Calculated properties

At the HSE06 ΔSCF on r2SCAN+rVV10 geometries level, a surface Ga atom (bonded to 3 O; 1.3 Å below the adsorbate-free surface's top heavy atom) beside reacted AlMe2Cl (split into CH3AlCl (on O) and CH3 (on O)) on InGaZnO4 (amorphous, bare surface) (surface coverage 0.86 nm⁻²) (remark: its lab check passed, but had no case like this; one small patch, and a learned potential made the glass; other products may be lower) shows a core-level Ga 2p3/2 binding-energy shift (relative to the substrate's own line) of 0.41 eV.